MgCdZn2Te4(0 1 0) slab [Cm], 6.7 Å thick layer by PBE => specific surface energy 0.26 J/m²
SnPb2CGe2 [I-4m2], (100) surface, 8.3 Å film by rev-vdW-DF2 (remark: doubtful: it includes the strain energy of another functional's geometry) => specific surface energy 0.62 J/m²
Ga3Al2As2Sb3(0 1 0) slab [Cm], 4.2 Å thick layer by PBEsol => specific surface energy 0.53 J/m²
Ir4Pt(1 1 0) slab [I4/m], 4.3 Å thick layer by PBEsol => specific surface energy 3.45 J/m²
wurtzite aluminum nitride(10-10) slab [P63mc], 5.4 Å thick layer by PBEsol (remark: doubtful: it includes the strain energy of another functional's geometry) => specific surface energy 2.12 J/m²
silver diphosphide(0 0 1) slab [P21/c], 18.1 Å thick layer by PBE+D3 (remark: doubtful: it includes the strain energy of another functional's geometry) => specific surface energy 1.22 J/m²
Zr2PdZn(1 1 0) slab [P4/mmm], 9.5 Å thick layer by PBE (remark: doubtful: it includes the strain energy of another functional's geometry) => specific surface energy 1.54 J/m²
Zn3SeTe2(11-20) slab [P3m1], 4.3 Å thick layer by PET-OMAD-S (machine-learned potential) => specific surface energy 0.26 J/m²
ZrHfN2 [P4/mmm], (110) surface, 4.5 Å film by PBEsol => specific surface energy 1.71 J/m²
Zr5CN4(1 1 0) slab [I4/mmm], 4.6 Å thick layer by SevenNet-l3i5 (machine-learned potential) => specific surface energy 1.28 J/m²
TiMoGe2Si2 [C2], (100) surface, 4.2 Å film by r²SCAN (remark: doubtful: it includes the strain energy of another functional's geometry) => specific surface energy 1.34 J/m²
PbGe2C(11-20) slab [P-6m2], 3.9 Å thick layer by PBE => specific surface energy 0.70 J/m²